Simulation summary

single Mo adatom on In-substituted Cu(100) (In in 1/4 of the top layer); transition-state theory on r2SCAN+rVV10 (remark: not checked against measurements; the adatom is metastable, as it's lower once it enters or rearranges the surface; the adatom is partly embedded, or the surface buckles under it; functionals disagree on its spin; the added element's arrangement is assumed; the prefactor is assumed, and may be tenfold off); atomic exchange rate per path, adatom with surface atom, at 25 °C: 29000 s⁻¹; atomic exchange rate per path, adatom with surface atom, at 100 °C: 1.1e+06 s⁻¹; atomic exchange rate per path, adatom with surface atom, at 250 °C: 6.9e+07 s⁻¹; atomic exchange rate per path, adatom with surface atom, at 400 °C: 6.9e+08 s⁻¹
single Ru adatom on Si-substituted W(110) (Si in 1/4 of the top layer); transition-state theory on r2SCAN+rVV10 (remark: not checked against measurements; the added element's arrangement is assumed; the prefactor is assumed, and may be tenfold off); atomic exchange rate per path, adatom with surface atom, at 25 °C: 610 s⁻¹; atomic exchange rate per path, adatom with surface atom, at 100 °C: 54000 s⁻¹; atomic exchange rate per path, adatom with surface atom, at 250 °C: 9.1e+06 s⁻¹; atomic exchange rate per path, adatom with surface atom, at 400 °C: 1.6e+08 s⁻¹
single Co adatom on Al-substituted Ta(110) (Al in 1/4 of the top layer); transition-state theory on PBEsol with r2SCAN+rVV10's prefactor (remark: not checked against measurements; the added element's arrangement is assumed; the prefactor is assumed, and may be tenfold off); atomic exchange rate per path, adatom with surface atom, at 25 °C: 0.022 s⁻¹; atomic exchange rate per path, adatom with surface atom, at 100 °C: 18 s⁻¹; atomic exchange rate per path, adatom with surface atom, at 250 °C: 36000 s⁻¹; atomic exchange rate per path, adatom with surface atom, at 400 °C: 2.4e+06 s⁻¹
single Mo adatom on Mg-substituted Ru(0001) (Mg in 1/4 of the top layer); transition-state theory on RPBE with PBEsol's prefactor (remark: not checked against measurements; the added element's arrangement is assumed; the prefactor is assumed, and may be tenfold off); atomic exchange rate per path, adatom with surface atom, at 25 °C: 2.5e-31 s⁻¹; atomic exchange rate per path, adatom with surface atom, at 100 °C: 1.2e-22 s⁻¹; atomic exchange rate per path, adatom with surface atom, at 250 °C: 9.6e-13 s⁻¹; atomic exchange rate per path, adatom with surface atom, at 400 °C: 3e-07 s⁻¹
lone Mo adatom on a double pseudomorphic Ag layer supported on Mo(110); transition-state theory on RPBE with r2SCAN+rVV10's prefactor (remark: not checked against measurements; a lower site may have been missed; the added element's arrangement is assumed; the prefactor is assumed, and may be tenfold off); atomic exchange rate per path, adatom with surface atom, at 25 °C: 690000 s⁻¹; atomic exchange rate per path, adatom with surface atom, at 100 °C: 1.4e+07 s⁻¹; atomic exchange rate per path, adatom with surface atom, at 250 °C: 4.3e+08 s⁻¹; atomic exchange rate per path, adatom with surface atom, at 400 °C: 2.9e+09 s⁻¹
isolated Rh adatom on Ir(100); transition-state theory on PBEsol with r2SCAN+rVV10's prefactor (remark: the same calculation in r2SCAN+rVV10 missed its lab check on barriers; the prefactor is assumed, and may be tenfold off); atomic exchange rate per path, adatom with surface atom, at 25 °C: 2.6e-08 s⁻¹; atomic exchange rate per path, adatom with surface atom, at 100 °C: 0.00027 s⁻¹; atomic exchange rate per path, adatom with surface atom, at 250 °C: 11 s⁻¹; atomic exchange rate per path, adatom with surface atom, at 400 °C: 3700 s⁻¹
a single Co adatom on fcc Co(100); transition-state theory on RPBE (remark: the same calculation in r2SCAN+rVV10 missed its lab check on barriers; the prefactor is assumed, and may be tenfold off); atomic exchange rate per path, adatom with surface atom, at 25 °C: 0.00012 s⁻¹; atomic exchange rate per path, adatom with surface atom, at 100 °C: 0.25 s⁻¹; atomic exchange rate per path, adatom with surface atom, at 250 °C: 1500 s⁻¹; atomic exchange rate per path, adatom with surface atom, at 400 °C: 180000 s⁻¹